- Hf₂CoPt₉ (P4/mmm): r2SCAN absolute local spin moment on Co including SOC 2.42 μ_B